Computed values

When Cu on B's site in cubic BAs in F-43m (charge -2, atom: B with 4 As at 2.05 to 2.08 Å, 3.4 Å from the defect) is calculated with HSE06 ΔSCF on r2SCAN geometries (remark: such values missed their lab check, which had only other elements; one k-point can split like atoms by about 0.3 eV), the B 1s XPS chemical shift relative to the defect-free host is -0.90 eV.

We ran RPBE ΔSCF on r2SCAN+rVV10 geometries on a B atom (bonded to 3 H, and to Si and 2 Ti of the surface) of intact adsorbed BH3 on bare, unpassivated (001) surface of the C54 polymorph of TiSi₂ (coverage 0.64 per nm²) (remark: not checked against measurements; the thin slab distorts; the surface is metastable, as it has a lower form; a bond of the surface opens) and found that its work-function-corrected B 1s binding energy shift vs. B with 3 bonded H neighbours in BH₃ vapour (Φ of the adsorbate-free surface added) is -6.15 eV.

We ran PBEsol ΔSCF on r2SCAN+rVV10 geometries on a B atom (in B2H6; bonded to 4 H, and to Cu of the surface) of reacted B2H6 (rearranged) on pristine Cu₂O (111) facet (coverage 0.81 per nm²) (remark: not checked against measurements; another termination may be more stable; the surface is metastable, as it has a lower form; includes a rearrangement of the slab; other products may be lower) and found that its ΔE_B(B 1s) relative to B coordinated by 4 H and one B in B₂H₆ gas is -3.10 eV.

When the B–Mg complex (B_{N}–Mg_{B}) in h-boron nitride in P6₃/mmc, No. 194 (at the measured lattice, charge -1, atom: B with 3 B at 1.62 to 1.87 Å, part of the defect) is calculated with PBEsol ΔSCF on r2SCAN geometries (remark: such values missed their lab check, which had only other elements), the B 1s XPS chemical shift relative to the defect-free host is -3.33 eV.

When a B atom (bonded to 3 Cl, and to N of the surface) of intact adsorbed BCl3 on β-Si3N4(10-10) with 4.5 NH2 and 4.5 NH per nm² (coverage 0.76 per nm²) is calculated with PBEsol ΔSCF on r2SCAN+rVV10 geometries (remark: not checked against measurements), the B 1s core-level shift with respect to B bound to 3 Cl atoms in gaseous BCl₃ is -2.86 eV.

When a B atom (bonded to 3 C, and to 3 Ru of the surface) of intact adsorbed BMe3 on adsorbate-free Ru (0001) facet (coverage 0.99 per nm²) is calculated with RPBE ΔSCF on r2SCAN+rVV10 geometries (remark: not checked against measurements), the core-level B 1s binding-energy shift (relative to B bonded to 3 C in gaseous BMe3, after adding the adsorbate-free surface's work function) is -2.29 eV.